Simulation summary

| crystal | case | functional | remark | energy change from the stoichiometric interface (relative to O2 and F2 at 0 K, uncorrected) [eV per O replaced] |
|---|---|---|---|---|
| a shorted capacitor of polar (Pca21) Hf0.5Zr0.5O2 (111) between Ru(0001) electrodes | 6 cation planes thick, ordered alloy, hcp Ru strained to fit the film, abrupt single-domain model, polarization counted from cubic fluorite, with 1/2 O removed and 1/2 F added for each outermost cation at its top interface, polarized away from the top interface | PBEsol with a finer k-mesh on r²SCAN+rVV10 geometries | not checked against measurements; includes any change in the interface's reconstruction | 0.05 |